Calculated properties

| Compound | Symmetry | Functional | Result |
|---|---|---|---|
| Er2Pd2Pb | P4/mbm | r²SCAN | plasma frequency 4.45 eV; r.m.s. Fermi speed 5.83 ×10⁵ m/s; ρ0 × λ 15.8 ×10⁻¹⁶ Ω m²; smallest intraband plasma frequency 3.80 eV; maximum plasma frequency 5.52 eV; ρλ product along the best axis 11.9 ×10⁻¹⁶ Ω m² |
| Pt2AuAl | #123 | r²SCAN | D(EF) with spin-orbit interaction 0.25 per eV per atom |
| SrAg(SO4)2 | #2 | r²SCAN | avg. Bader vol. (Ag) 15.5 Å^3; avg. Bader vol. (Sr) 16.9 Å^3; avg. Bader vol. (S) 3.5 Å^3; avg. Bader vol. (O) 14.0 Å^3 |
| BiScO3 | Pnma | r²SCAN | n-type DOS effective mass 0.67 m0; effective density of states for electrons at T = 300 K 1.4e+19 cm^-3; energy of the next conduction band above the lowest one 0.82 eV; mh 1.9 m0; valence-band density-of-states effective mass 5.9 m0; effective DOS Nv (T = 300 K) 3.6e+20 cm^-3 |
| Sn15Os3O14 | Cm | r²SCAN | electron effective mass along the b axis 0.70 m0; electron effective mass at 8° from the normal to the bc plane 1.0 m0; conduction-band effective mass at 8° from the c axis 3.2 m0 |
| NaBaFeCmO6 | #216 | HSE06 | max abs(mCm) within atomic spheres 5.17 μ_B; size of the largest magnetic moment inside any iron atomic sphere 3.71 μ_B; size of the largest magnetic moment inside any oxygen atomic sphere 0.13 μ_B |
| KGaCl4 (potassium tetrachlorogallate) | #52 | r2SCAN+rVV10 | shear modulus μ 6.8 GPa; tensile modulus 17.7 GPa; Poisson's ratio ν 0.30; density 2.50 g cm⁻³; hydrostatic bulk modulus 14.0 GPa; elastic anisotropy index Aᵁ 1.5 |
| SrAgAl2Si | Imm2 | r²SCAN | plasma frequency 4.33 eV; r.m.s. Fermi speed 8.30 ×10⁵ m/s; ρ0 × λ 22.8 ×10⁻¹⁶ Ω m²; smallest intraband plasma frequency 2.99 eV; maximum plasma frequency 5.17 eV; ρλ product along the best axis 16.5 ×10⁻¹⁶ Ω m² |
| Ti6AgSn | #187 | r²SCAN | density of states at the Fermi level 0.59 per eV per atom |
| SrMg2IrGa | #123 | r²SCAN | normalized volume derivative of the magnetic moment, (V/M)(dM/dV) -0.12; hydrostatic bulk modulus 62.6 GPa |
| C7H12Cl6N6O6 | #5 | r2SCAN+rVV10 shifted to the HSE06 gap | n(0) 1.70; high-frequency relative permittivity 2.89; real part of the complex refractive index at 589 nm 1.72; long-wavelength Δn 0.169; birefringence at 589 nm 0.179; Abbe's number 40 |
| Nb4W3Mn | #123 | r²SCAN | avg. Bader vol. (Nb) 14.8 Å^3; avg. Bader vol. (W) 19.3 Å^3; avg. Bader vol. (Mn) 15.0 Å^3 |
| CuSbSe2 (copper antimony diselenide) | #160 | r2SCAN+rVV10 | ε″ (interband, 3 eV) 17; ε″ (interband, 5 eV) 6.5 |
| KIr2As2 | #139 | r²SCAN | unscreened Drude plasma energy 3.43 eV; minimum unscreened ħω_p over polarizations 1.71 eV; lowest plasmon energy 0.94 eV; width of the transparent region above the plasmon frequency 0.00 eV; solar absorptivity of the opaque material 62 %; T_vis of a 10 nm film 35 % |
| C20H15N3O2 | P-1 | r2SCAN+rVV10 | atomic volume 9.7 Å^3/atom |
| MnHfO4 | #13 | r2SCAN+U | critical temperature for antiferromagnetic order 61 K; mean-field ordering temperature 97 K; Weiss constant θ -82 K; magnon bandwidth 18 meV; maximum spin-wave velocity 6.2 km s⁻¹; lowest magnon velocity 4.1 km s⁻¹ |
| CuZnF5 | P21/c | r²SCAN | electron effective mass m* 5.30 m0 |
| Th(TeO3)2 | P21/c | r²SCAN | Bader partial charge averaged over Th sites 2.90 e; Bader partial charge averaged over Te sites 2.38 e; Bader partial charge averaged over O sites -1.28 e |
| LaPdCuGe2 | I-4m2 | r²SCAN | La 5d PDOS at EF (states/eV/La atom) 0.53; La 4f PDOS at EF (states/eV/La atom) 0.082; Pd 4d PDOS at EF (states/eV/Pd atom) 0.23; Cu 3d PDOS at EF (states/eV/Cu atom) 0.12; Ge 4s PDOS at EF (states/eV/Ge atom) 0.040; Ge 4p PDOS at EF (states/eV/Ge atom) 0.31 |
| La2CuAg3 | #25 | r²SCAN | elastic tensor component C11 60.6 GPa; elastic tensor component C12 47.7 GPa; elastic tensor component C13 46.3 GPa; elastic tensor component C22 102 GPa; elastic tensor component C23 79.3 GPa; elastic tensor component C33 103 GPa |
| Y3Mg2Pt3 | #193 | r²SCAN | avg. Bader vol. (Y) 17.2 Å^3; avg. Bader vol. (Mg) 6.5 Å^3; avg. Bader vol. (Pt) 36.4 Å^3 |
| Sc2MgIn9 | #123 | r²SCAN | shortest Sc–In distance 3.16 Å; minimum In–In interatomic distance 3.19 Å; shortest Mg–In distance 3.19 Å |
| Y2Au4Al3 | Cmce | r²SCAN | ε″ (interband, 0.5 eV) 100; ε″ (interband, 0.75 eV) 75; ε″ (interband, 1 eV) 56; ε″ (interband, 1.25 eV) 42; ε″ (interband, 1.5 eV) 28; ε″ (interband, 2 eV) 15 |
| AgPb2NpS5 | #36 | r2SCAN+rVV10 | shortest Ag–S distance 2.46 Å; shortest Np–S distance 2.55 Å; shortest Pb–S distance 2.78 Å |